Computed values

r2SCAN gives InGa2Al2Sb5 (Cm) a ΔEf of -0.24 eV atom⁻¹.

LDA predicts that Mn₃Fe₂NiAl₆ (No. 65) (remark: doubtful: it includes the strain energy of another functional's geometry) has a ΔEf of -0.38 eV atom⁻¹.